First-principles data

At the DFT-LDA level, CaZn₂GaSi [I-4m2] shows a computed energy band gap of 0.0 eV. According to rev-vdW-DF2, Cs₂Au₂HfSe₃S [P1] has a computed energy band gap of 1.0 eV.